Formula & Symmetry & Functional & Poisson's ratio (Hill average) & Longitudinal speed of sound in a polycrystal [km/s] & Transverse speed of sound in a polycrystal [km/s] & Elastic Debye temperature [K] \\
\hline
B2 ScAg & Pm-3m & DFT (PBEsol) & 0.333 & 4.590 & 2.296 & 285.6 \\
cubic HfZr$_{3}$N$_{4}$ & Pm-3m & DFT (r2SCAN) & 0.249 & 7.430 & 4.295 & 621.4 \\